DFT results

[r2SCAN meta-GGA] CaRh₂GaSi (I4mm, no. 107): reflectance (450 nm) = 47 %, reflectance (550 nm) = 50 %, reflectance (633 nm) = 52 %, reflectance (650 nm) = 52 %